First-principles data

a Si vacancy near the interface of SiO2 on the polar faces of 4H-SiC (model 4), 3.8 Å into the 4H-SiC from interface 2, the C face, (000-1), of 4H-SiC against SiO2, at a site bonded to 4 C; HISS (remark: one site in one model; the same calculation in HSE06 missed its lab check); U_eff (q = -2) 0.49 eV; U_eff (q = -3) 0.50 eV
one N atom replacing one O atom in a-InGaZnO₄ at a reduced density of 4.75 g/cm³, oxygen position formerly bound to one gallium (1.86 Å) and three zinc atoms (1.96, 2.00, 2.07 Å); HISS (remark: a learned potential made the glass; not checked against measurements, and a related check on crystals missed; a single hole may be bound too weakly; one site in one model); defect correlation energy U_eff 0.38 eV